Simulation summary

amorphous phase of InGaZnO₄ (3 K/ps quench), O atom (bonded to 2 Ga and 1 Zn at 1.83 to 1.97 Å), defect-free, melt-quenched sample 8; r2SCAN with semicore states (remark: such values missed their lab check; a learned potential made the glass); ¹⁷O C_Q: 4.48 MHz